When IrSi (No. 14) (+2.4% biaxial strain in the (001) plane, other dimensions held) is calculated with DFT-r2SCAN, the average nearest-neighbor distance ⟨d$_{NN}$⟩ is 2.411 angstrom, the shortest center-to-vertex distance in the Ir coordination polyhedron is 2.411 angstrom and the maximum first-shell bond length around iridium is 2.808 angstrom.
When La8Pt2Se2TeS3 (C2/m) (-2.25% biaxial strain in the (100) plane, other dimensions held) is calculated with DFT-r2SCAN, the average nearest-neighbor distance ⟨d$_{NN}$⟩ is 2.910 angstrom, the shortest center-to-vertex distance in the Se coordination polyhedron is 2.958 angstrom and the maximum first-shell bond length around selenium is 3.088 angstrom.
When an isolated sheet of ordered W$_{0.5}$Mo$_{0.5}$O$_{3}$ (-1% biaxial strain in its plane) is calculated with DFT-r2SCAN, the average nearest-neighbor distance ⟨d$_{NN}$⟩ is 1.774 angstrom, the thickness between the outermost atoms is 6.415 angstrom, the shortest center-to-vertex distance in the O coordination polyhedron is 1.669 angstrom and the maximum first-shell bond length around oxygen is 1.986 angstrom.
When TaAg (No. 221) (on the lattice of TaRu) is calculated with DFT-r2SCAN, the average nearest-neighbor distance ⟨d$_{NN}$⟩ is 2.736 angstrom and the average Ag-site bond length (8 nearest neighbors) is 2.736 angstrom.
When LiP$_{3}$O$_{8}$ (No. 12) (on the lattice of LiAs3O8) is calculated with DFT-r2SCAN, the average nearest-neighbor distance ⟨d$_{NN}$⟩ is 1.599 angstrom and the mean distance between the P site and its first-shell neighbors is 1.651 angstrom.
When ScTi$_{2}$Cr$_{3}$ (No. 123) (+3.6% biaxial strain in the (001) plane, other dimensions held) is calculated with DFT-PBEsol (remark: doubtful), the average nearest-neighbor distance ⟨d$_{NN}$⟩ is 2.721 angstrom, the shortest center-to-vertex distance in the Cr coordination polyhedron is 2.667 angstrom and the maximum first-shell bond length around chromium is 3.199 angstrom.
When LuSiO (No. 166) (+1.12% shear strain between [11-20] and [1-100]) is calculated with DFT-HSE06, the average nearest-neighbor distance ⟨d$_{NN}$⟩ is 2.261 angstrom, the shortest center-to-vertex distance in the O coordination polyhedron is 2.211 angstrom and the maximum first-shell bond length around oxygen is 2.261 angstrom.
When RuCo$_{4}$Ag$_{3}$ (No. 47) (on the lattice of RuCo4Ni3) is calculated with DFT-PBEsol, the average nearest-neighbor distance ⟨d$_{NN}$⟩ is 2.444 angstrom and the average Ag-site bond length (12 nearest neighbors) is 2.482 angstrom.